compound; symmetry; case; method; remark; net magnetization [μ_B/atom]
HfTiMnRh (110) surface; P4mm; 6.5 Å film; r2SCAN+rVV10; doubtful; 0.44
AgCuF6; R-3; -; HISS; -; 0.00